[r2SCAN+U] KLiCu2Si4O10F2 [C2/m]: largest atomic moment = 0.79 μB, magnetisation = 0.00 T, lead of parallel spins over the best other order = -3.8 meV per magnetic atom